Computed values

Compound  System  Theory  Remark  Result
an As dangling bond (backed by one Al, one Ga and one In) with added O near the interface of Al2O3 on As-terminated In0.5Ga0.5As(001)  0.8 Å into the In0.5Ga0.5As from interface 2, the lower As-terminated (001) face of In0.5Ga0.5As against Al2O3  HSE06  one site in one model; the defect moves or rebonds away from this site; the site was built around H, so may be tight; a lower structure may be missing; the passivant also bonds to other atoms; not checked against measurements  passivation reaction energy relative to O2 molecules, with the Fermi level at In0.5Ga0.5As midgap (negative if exothermic) -3.13 eV; passivation reaction energy (negative if exothermic) from H2O, releasing H2 (Fermi level at mid-gap of In0.5Ga0.5As) -0.51 eV
Si dangling bond (backed by two Si and one O) with added O near the interface of SiO2 on Si0.75Ge0.25(001) strained to Si  0.8 Å into the Si0.75Ge0.25 from interface 2  HSE06  one site in one model; the site was built around H, so may be tight; a lower structure may be missing; the passivant also bonds to other atoms; not checked against measurements  passivation reaction energy relative to O2 molecules, with the Fermi level at Si0.75Ge0.25 midgap (negative if exothermic) -3.39 eV; passivation reaction energy (negative if exothermic) from H2O, releasing H2 (Fermi level at mid-gap of Si0.75Ge0.25) -0.78 eV
an N vacancy with added O near the interface of Al2O3 on GaN(0001)  6.2 Å into the GaN from interface 2, the N face, (000-1), of GaN against Al2O3  HISS  one site in one model; not checked against measurements  passivation reaction energy relative to O2 molecules, with the Fermi level at GaN midgap (negative if exothermic) -5.63 eV; passivation reaction energy (negative if exothermic) from H2O, releasing H2 (Fermi level at mid-gap of GaN) -2.87 eV
(V_N + O) near the interface of polar-oriented Al0.25Ga0.75N with overlying Si3N4  3.9 Å into the Al0.25Ga0.75N from interface 1, the metal face, (0001), of Al0.25Ga0.75N against Si3N4  HISS  one site in one model; not checked against measurements  passivation reaction energy relative to O2 molecules, with the Fermi level at Al0.25Ga0.75N midgap (negative if exothermic) -5.53 eV; passivation reaction energy (negative if exothermic) from H2O, releasing H2 (Fermi level at mid-gap of Al0.25Ga0.75N) -2.78 eV